crystal  case  functional  remark  energy of adsorption, negative when adsorption is favorable [eV]  adsorption energy E_ads, with ½ E(O2) as the adsorbate reference [eV]
atomic O adsorbed on chlorinated rutile TiO2(110), with 2.6 terminal Cl and 2.6 bridging Cl per nm²  coverage 0.87 per nm²  RPBE-D3//r2SCAN+rVV10  not checked against measurements; depends on the slab's thickness; a bond of the surface opens  -3.12  -0.22